{"formula": "neutral Ni atom interacting with a neutral Pb atom in vacuum", "case": "lowest electronic state obtained, classical binary collision, repulsive part of the potential only, energy in the centre-of-mass frame", "xc": "scalar-relativistic r2SCAN", "remark": "not checked against measurements", "σ_MT(E = 100 eV) [Å²]": 4.69, "σ_MT(E = 300 eV) [Å²]": 3.03, "σ_MT(E = 1000 eV) [Å²]": 1.70, "σ_MT(E = 3000 eV) [Å²]": 0.944}
{"formula": "o-HfO2", "sg": "Pca2_1", "case": "Ag substituting for Hf", "xc": "DD-RSH-CAM", "remark": "the carriers may be the host's own; a charge may not be stable", "highest stable charge q [e]": 1}
{"formula": "gallium arsenide (GaAs)", "sg": "P6_3mc", "case": "growth-type intrinsic stacking fault (I1) on (0001)", "xc": "LDA on r2SCAN geometries", "remark": "not checked against measurements", "planar fault energy [mJ/m²]": -29.4}
{"formula": "clean molybdenum (110) surface", "case": "MoO2Cl2 adsorbed on a full inhibitor layer of trimethylamine (bound by NMe3 → C3H8N* + ½ H2; 3.3 per nm²), less one molecule per cell,, cell footprint 1.54 nm², gas pressure set to 10 Pa", "xc": "transition-state theory on r2SCAN+rVV10", "remark": "not checked against measurements; a better pose may have been missed; its electronic state is in doubt; with estimated vibrations", "log10 of the equilibrium site occupancy (fraction of sites) by the intact molecule at 400 °C, neglecting reactions": 0.0}
{"formula": "phosphosilicate glass with one P to eight Si (modelled as Si32P4O74)", "case": "reaction P-O + H2 → P-H + H-O of one molecule with one P-O bond, at one 1.57 Å bond picked as typical, with the attacked P bonded to 4 O, and the leaving O to 1 P and 1 Si at an angle of 153° to the bond", "xc": "r2SCAN on r2SCAN+rVV10 geometries", "remark": "the same calculation in r2SCAN+rVV10 missed its lab check on reaction energies; the glass is a bond-switching model", "reaction energy relative to the gas-phase molecule and the pristine glass (negative = exothermic) [eV]": 0.47}
{"formula": "non-crystalline InGaZnO4", "case": "In atom (bonded to 4 O; 3.28 Å from the defect) at an O vacancy holding one H (charge -1; as H on metal; the missing O was bonded to 2 Ga and 1 Zn; nearest metals Zn at 1.6 Å, Ga at 1.8 Å, Ga at 1.9 Å, Zn at 3.2 Å and In at 3.3 Å)", "xc": "LAK on r2SCAN geometries", "remark": "such values missed their lab check, which had only other elements; a learned potential made the glass; it may ionize in a larger cell; metals trap two of the electrons, and in HSE06 such forms are almost never as stable as charge +1", "¹¹⁵In nuclear quadrupole coupling constant (C_Q) [MHz]": -223}
{"formula": "gas-phase CoH2 fragmenting into CoH and atomic hydrogen", "xc": "PBE0-D3(BJ)//ωB97X-D3(BJ)", "remark": "not checked against measurements", "BDE(0 K) [eV]": 2.36}
{"formula": "the gas-phase dissociative ionization e⁻ + BBr3 → BBr2 + Br⁺ + 2 e⁻", "xc": "CCSD(T)//ωB97X-D3(BJ)", "remark": "not checked against measurements", "thermodynamic threshold energy at 0 K [eV]": 15.86}
{"formula": "the reaction HCHO* → CH2* + O* on Si-terminated tetragonal WSi2(112)", "xc": "harmonic transition-state theory on rev-vdW-DF2", "remark": "this method missed its lab check on barriers; the surface itself rearranges", "log10 of the rate constant of the forward reaction in s⁻¹ at 200 °C": 5.1, "log10 of the rate constant of the forward reaction in s⁻¹ at 300 °C": 6.5, "log10 of the rate constant of the forward reaction in s⁻¹ at 400 °C": 7.5, "log10 of the reverse rate coefficient in s⁻¹ per surface site at 300 °C, for unit coverages of the reacting species": -1.4, "log10 of the reaction probability per gas-surface collision at 300 °C": 0.0}
{"formula": "non-crystalline TiO2 with 4.1 surface OH groups per square nanometer", "case": "tetrakis(dimethylamido)titanium adsorbed on a full inhibitor layer of bis(dimethylamino)dimethylsilane (bound by SiMe2(NMe2)2 + H* → SiC4H12N* + C2H7N; 2.0 per nm²), cell footprint 1.46 nm², gas pressure set to 10 Pa", "xc": "transition-state theory on optB88-vdW//r2SCAN+rVV10", "remark": "not checked against measurements; one patch of a glass that a learned potential made; with estimated vibrations", "log10 of the equilibrium site occupancy (fraction of sites) by the intact molecule at 250 °C, neglecting reactions": -4.6}
{"formula": "acetylacetone (enol) adsorbed on bare Ti(0001)", "case": "coverage 0.84 per nm², reacted: split into C5H7O (on Ti), O (on Ti) and H (on Ti), 1 C-O and 1 O-H bonds opened", "xc": "r2SCAN+rVV10", "remark": "this method missed its lab check; the slab's magnetism is unchecked; the slab's magnetism is probably much exaggerated; other products may be lower", "reactive chemisorption energy, gas-phase reference (negative = exothermic) [eV]": -7.86}
{"formula": "wurtzite GaN:Hf with 12.5% cation-site substitution and 4.17% of cation sites vacant for charge compensation", "case": "cell and ions relaxed to zero stress, single Ga40Hf6N48 SQS cell", "xc": "r2SCAN+rVV10", "remark": "not checked against measurements", "open-circuit LA velocity along c, v_L^D [km s⁻¹]": 6.76}
{"formula": "amorphous Ga-Zn oxide (Ga:Zn = 1:1)", "case": "O atom (bonded to 2 Ga and 1 Zn; 3.12 Å from the defect) at interstitial H (charge -1; as a hydroxyl; nearest metals Zn at 2.3 Å, Ga at 2.3 Å, Ga at 2.5 Å, Ga at 3.2 Å and Zn at 3.3 Å)", "xc": "LAK on r2SCAN geometries", "remark": "such values missed their lab check; a learned potential made the glass; it may ionize in a larger cell; metals trap two of the electrons, and in HSE06 such forms are almost never as stable as charge +1; includes a lasting rearrangement of the glass", "¹⁷O QCC (C_Q) [MHz]": 5.29}
{"formula": "non-crystalline Al2O3 with 7.2 surface OH groups per square nanometer", "case": "reaction [C6H5S]* + MoO2Cl2 → Cl* + [C6H5S]MoO2Cl at a full inhibitor layer of benzenethiol (bound by PhSH + OH* → C6H5S* + H2O; 2.7 per nm²), less one molecule per cell,, in-plane cell area 1.11 nm²", "xc": "r2SCAN+rVV10", "remark": "not checked against measurements; one patch of a glass that a learned potential made; the slab has a lower form", "adsorbed-product state energy with respect to the isolated reactants [eV]": -1.08, "reaction energy from the separated reactants to the separated products [eV]": -0.24}
{"formula": "appearance of H⁺ from gaseous SnH3I under electron impact (co-products: SnH2I + 2 e⁻)", "xc": "ωB97M-V//ωB97X-D3(BJ)", "remark": "not checked against measurements", "thermodynamic threshold energy at 0 K [eV]": 16.54}
{"formula": "extra Zn atom in low-density amorphous SiO2", "case": "q = 0 e, averaged over the simulation cells", "xc": "r2SCAN meta-GGA", "remark": "not checked against measurements; the glass is a bond-switching model", "ΔE‡ for 10 Å migration from the lowest-energy site [eV]": 0.30}
{"formula": "SiO2 on Si(001)", "case": "Si atom (bonded to 3 O at 1.63 to 1.66 Å and 1 Si at 2.42 Å; 1.4 Å from the defect's centre; 2.5 Å into the amorphous SiO2 from the interface) at an O vacancy (charge 0; 3.1 Å into the amorphous SiO2 from the interface) in a stack", "xc": "r2SCAN ΔSCF on HSE06 geometries", "remark": "atoms' shifts narrowly missed their lab check; one small model of the interface; the frozen core made Si's shifts 12% too large in test molecules", "Si 2p binding energy shift with respect to the same atom without the defect [eV]": -0.68}
{"formula": "Al3Nb intermetallic", "sg": "I4/mmm", "case": "atomic site-swapping disorder, D0₂₂ long-range order S = 0.00, where S = 1 is the ordered compound and S = 0 the random solid solution", "xc": "DFT (PBEsol)", "remark": "a cell changed shape, which a film might not allow", "typical Nb–Nb nearest-neighbor distance [Å]": 2.84, "typical d_NN(Nb→Al) [Å]": 2.76, "typical Al–Al nearest-neighbor distance [Å]": 2.77}
{"formula": "amorphous In-Ga-Zn oxide (In:Ga:Zn = 4:2:3)", "case": "Ga atom (bonded to 4 O at 1.81 to 1.89 Å), defect-free, quenched sample 4", "xc": "LAK on r2SCAN geometries", "remark": "such values missed their lab check; a learned potential made the glass", "gallium-71 quadrupolar coupling C_Q [MHz]": -18.9}
{"formula": "interstitial-type H defect near the boundary of non-crystalline Al2O3 on non-crystalline SiO2", "case": "1.5 Å from interface 2 in a-SiO2, bonded to 1 O for q = +1 and to 1 Al for q = -1", "xc": "TASK", "remark": "one site in one model; a metastable level in HSE06; the H stays a proton, with its electrons on the stack's own atoms; the same calculation in HSE06 missed its lab check", "+1/0 CTL referenced to the VBM of amorphous Al2O3 [eV]": 4.83, "0/-1 CTL referenced to the VBM of amorphous Al2O3 [eV]": 1.46}
{"formula": "polar orthorhombic HfO2 (space group 29) with a cation-site Sn fraction of 25%", "case": "zero stress, single Hf24Sn8O64 SQS, single domain, axis 1 ∥ long axis, axis 3 ∥ P (fluorite reference)", "xc": "r2SCAN+rVV10", "remark": "not checked against measurements", "stiffness matrix element C11 [GPa]": 175, "stiffness matrix element C22 [GPa]": 376, "stiffness matrix element C33 [GPa]": 354, "stiffness matrix element C23 [GPa]": 101, "stiffness matrix element C13 [GPa]": 7, "stiffness matrix element C12 [GPa]": 70}
{"formula": "non-crystalline SiO2 carrying 4.1 OH per nm² of surface", "case": "surface O atom (bonded to Si, and to Mo of the adsorbate; 0.5 Å below the adsorbate-free surface's top heavy atom; one of 2 alike) beside the adsorbed product of the step O-H* + O-MoOCl3* → (O)2MoOCl2* + HCl (earlier: MoOCl4 binds at O-H and loses Cl as HCl), surface concentration Γ = 0.69 nm⁻²", "xc": "HSE06 ΔSCF on r2SCAN+rVV10 geometries", "remark": "its lab check passed, but had no case like this; one small patch, and a learned potential made the glass; the surface is metastable, as it has a lower form; the product may have lower forms", "O 1s core-level binding energy (CLBE, from the surface's pre-adsorption vacuum level, aligned to one measured peak) [eV]": 537.80, "O 1s chemical shift referenced to the substrate's own O 1s line [eV]": -0.37}
{"formula": "B20 RuSi", "case": "C substituting for Si", "xc": "DD-RSH-CAM", "remark": "this method missed its lab check", "only stable charge state [e]": 0.00}
{"formula": "hydroxylated monoclinic ZrO2(-111), with 4.5 bridging OH per nm²", "case": "reaction O-H* + Hf(NMe2)4 → O-Hf(NMe2)3* + HNMe2 (Hf(NMe2)4 = tetrakis(dimethylamido)hafnium) at a full inhibitor layer of trimethoxy(propyl)silane (bound by Si(nPr)(OMe)3 + H* → SiC5H13O2* + CH4O; 2.3 per nm²), less one molecule per cell,, 1.33 nm² cell, gas at 10 Pa", "xc": "transition-state theory on ωB97M-V//r2SCAN+rVV10", "remark": "not checked against measurements; with estimated vibrations", "Arrhenius activation energy at 250 °C, relative to the adsorbed state [eV]": 0.34, "common logarithm of the forward reaction rate coefficient (per second, from the adsorbed state) at 250 °C": 9.8, "log10(k_rev/s⁻¹) at 250 °C": 5.5, "log10 of the fraction of impinging molecules that react at 250 °C": 0.0}